Calculated properties

According to r²SCAN, BaV2Se4 (I422) has a max. atomic moment of 1.79 μ_B, a J_s of 0.00 T, a modulus of the electron spin polarization P(E_F) of 0.00 % and a lowest energy among non-FM spin configurations, referenced to FM of -4.7 meV per magnetic atom.